Computed values

hexagonal lanthanum(III) oxide, N interstitial, at the chemical potential limit most favorable to the defect
functional: r²SCAN with HSE06 band edges
remark: further charges may be stable
E_f(q = -3, EF = E_VBM): 14.09 eV